Computed values

crystal & system & method & remark & ⟨ICOHP⟩ before modification (intact back bonds to Ge and Si, surface Si receiving 1 added H) [eV] & mean back-bond ICOHP after the modification step for surface silicon bearing 1 added H (intact bonds to germanium and silicon only) [eV] \\
\hline
Si0.5Ge0.5(100)-(2×1), with one H on each dimer atom, after adsorbing 2.4 HCl per nm² & 1.23 nm² cell & r2SCAN+rVV10 & a rebuilt layer, which a real surface needn't reach; from a provisional projection; one random arrangement of the alloy & -5.48 & -5.50 \\